Calculated properties

| crystal | symmetry | system | functional | remark | electronic density of states near the Fermi level (within about 0.4 eV) [states/eV per atom] |
|---|---|---|---|---|---|
| Ba3Ga2GeSi | C2/c, #15 | - | DFT (LDA) | - | 0.443 |
| Ag3Cu | P4/nmm | - | DFT-PBEsol | - | 0.289 |
| Ag3Sn | Cmcm, #63 | - | r2SCAN+SOC | doubtful | 0.289 |
| RhPd3 | Pm-3m, #221 | neutral carbon interstitial defect (C_i), cell size N_atoms = 32 | DFT (LDA) | - | 1.575 |